{"formula": "Ca3Fe2Hf2SiO12", "sg": "I41/acd", "xc": "r²SCAN+U", "energy separation to the next valence band of the same spin [eV]": 0.00}
{"formula": "ordered Hg0.5Zn0.5S", "sg": "P-4m2, #115", "xc": "DFT-r2SCAN", "C11 [GPa]": 104, "C12 [GPa]": 37.4, "C13 [GPa]": 59.5, "C33 [GPa]": 89.6, "C44 [GPa]": 30.2, "C66 [GPa]": 13.3}
{"formula": "FeSiP6", "sg": "C2/m, #12", "xc": "DFT-r2SCAN", "ε2^inter(0.5 eV)": 0.80, "ε2^inter(0.75 eV)": 1.2, "ε2^inter(1 eV)": 2.2, "ε2^inter(1.25 eV)": 3.8, "ε2^inter(1.5 eV)": 4.3, "ε2^inter(2 eV)": 10}
{"formula": "Ca3Rh2Au", "sg": "P4/mmm, #123", "xc": "DFT-r2SCAN", "real dielectric function ε1(633 nm)": -8.4, "absorptive part ε2 of the complex permittivity for 633 nm light": 12}
{"formula": "K8As2Te", "sg": "Immm, #71", "xc": "r²SCAN+rVV10 shifted to the HSE06 gap", "na(589 nm)": 2.61, "index of refraction along b at a wavelength of 589 nm": 2.57, "index of refraction along c at a wavelength of 589 nm": 2.86}
{"formula": "C10H10Cl2N2O8", "sg": "P21/c, #14", "xc": "r²SCAN+rVV10 shifted to the HSE06 gap", "zero-frequency electronic refractive index": 1.74, "high-frequency dielectric constant ε∞": 3.03, "refractive index n (λ = 589 nm)": 1.78, "birefringence in the long-wavelength limit": 0.335, "optical anisotropy Δn (589 nm)": 0.384, "νd": 23}
{"formula": "YRhIn5", "sg": "P4/mmm, #123", "xc": "DFT-r2SCAN", "enthalpy of formation [eV atom⁻¹]": -0.5}
{"formula": "CaOsBr6", "sg": "C2/m, #12", "xc": "r²SCAN+rVV10", "average Bader volume of Ca [Å^3]": 13.9, "average Bader volume of Os [Å^3]": 15.4, "average Bader volume of Br [Å^3]": 37.4}
{"formula": "LiZr3Se6", "sg": "P-3m1, #164", "xc": "r²SCAN+rVV10", "mean Bader charge on lithium atoms [e]": 0.89, "mean Bader charge on zirconium atoms [e]": 1.95, "mean Bader charge on selenium atoms [e]": -1.12}
{"formula": "PdAgAu", "sg": "C2/m, #12", "xc": "DFT-r2SCAN", "CIELAB lightness": 82, "CIE a*": 0.00, "b* coordinate in CIELAB colour space": 5, "chroma in the CIE L*a*b* colour space": 5}
{"formula": "BaCaPCl", "sg": "R3m, #160", "xc": "r²SCAN+rVV10", "effective mass of conduction electrons within the a–b plane [m_e]": 0.50, "effective electron mass in the c direction [m_e]": 0.51}
{"formula": "YUCl6", "sg": "R-3, #148", "xc": "r²SCAN+U shifted to the HSE06 gap", "zero-frequency electronic refractive index": 1.80, "high-frequency dielectric constant ε∞": 3.25, "refractive index n (λ = 589 nm)": 1.86, "birefringence in the long-wavelength limit": 0.009, "optical anisotropy Δn (589 nm)": 0.014, "νd": 16}
{"formula": "Ba6RhP2Br3", "sg": "C2/m, #12", "xc": "r²SCAN+rVV10", "VB1–VB2 splitting [eV]": 0.01}
{"formula": "FeCoAlGe", "sg": "F-43m, #216", "xc": "DFT-r2SCAN", "electron occupation of the 3d subshell per iron atom": 7.2, "occupied Fe 3d band center relative to the Fermi level [eV]": -1.88, "electron occupation of the 3d subshell per cobalt atom": 8.1, "occupied Co 3d band center relative to the Fermi level [eV]": -2.07, "electron occupation of the 3p subshell per aluminum atom": 2.2, "occupied Al 3p band center relative to the Fermi level [eV]": -5.10}
{"formula": "PdSb2O6", "sg": "P-31m", "xc": "DFT-r2SCAN", "V/N [A^3/atom]": 12}
{"formula": "Hf5MoN6", "sg": "C2/m, #12", "xc": "DFT-r2SCAN", "mean Bader charge on hafnium atoms [e]": 2.11, "mean Bader charge on molybdenum atoms [e]": 1.07, "mean Bader charge on nitrogen atoms [e]": -1.94}
{"formula": "Sr7CaRh2O12", "sg": "R32", "xc": "DFT-r2SCAN", "C11 [GPa]": 171, "C12 [GPa]": 74.5, "C13 [GPa]": 65.4, "C33 [GPa]": 230, "C44 [GPa]": 64.0, "C14 [GPa]": 4.4}
{"formula": "La5Al2As", "sg": "I4/mcm, #140", "xc": "DFT-r2SCAN", "resistivity × MFP, worst axis [×10⁻¹⁶ Ω m²]": 41.1, "current spin polarization [%]": -2}
{"formula": "CdPuF6", "sg": "Fm-3m", "xc": "r²SCAN shifted to the HSE06 gap", "absorption threshold for vertical transitions at α = 10 μm⁻¹ [eV]": 7.08, "direct contribution to the absorption coefficient at 589 nm [per μm]": 0.00, "ideal solar cell efficiency for a 0.5 μm thick absorber with direct absorption only [%]": 0.0}
{"formula": "hilgardite-1A (Ca2B5O9Cl·H2O)", "sg": "P1, #1", "xc": "DFT-r2SCAN", "bulk-to-shear modulus ratio": 1.70, "longitudinal sound velocity vL [km s⁻¹]": 7.67, "shear sound velocity [km s⁻¹]": 4.40, "average elastic wave velocity vm [km s⁻¹]": 4.89, "Debye temperature [K]": 670, "minimum lattice thermal conductivity κ_min [W m⁻¹ K⁻¹]": 1.9}
{"formula": "BaGdAgFeO5", "sg": "P4mm, #99", "xc": "r²SCAN+U", "net magnetic moment μ [μB per atom]": 0.0}
{"formula": "Na4ZnTeO6", "sg": "C2, #5", "xc": "r²SCAN shifted to the HSE06 gap", "RI (λ = 589 nm, ⊥ ab plane)": 1.74, "index of refraction along b at a wavelength of 589 nm": 1.78, "na(589 nm)": 1.78}
{"formula": "Hg(PF6)Br", "sg": "P1, #1", "xc": "r²SCAN+rVV10", "effective hole mass along a direction 2° from the a axis [m_e]": 2.5, "mh* (2° from b*) [m_e]": 19}
{"formula": "CrIr", "sg": "Cmmm, #65", "xc": "DFT-r2SCAN", "theoretical energy gap [eV]": 0.0}